According to DD-PBE0 on HSE06 geometries, Li in an interstitial position adjacent to substitutional Fe on the Ga site in beta-Ga$_2$O$_3$ (charge +1, spin 5/2, on the Ga site with 6 O at a mean 2.00 Å, about C1 symmetry, nucleus: Fe with 6 O at 1.94 to 2.15 Å, part of the defect and with the most spin) has a spin-up minus spin-down electron count in the atom's Voronoi cell of 4.330 electrons.
At the HSE06 level, substitutional Si on the Al site adjacent to substitutional Ga on the Al site in α-Al$_2$O$_3$ (charge 0, spin 1/2, about C3 symmetry, nucleus: Si with 6 O at 1.81 to 1.82 Å, part of the defect, 2.9 Å from the atom with the most spin) (remark: this charge is never the stable one) shows a spin-up minus spin-down electron count in the atom's Voronoi cell of -0.001 electrons and a p-orbital spin population in the atom's PAW sphere of -0.001 electrons.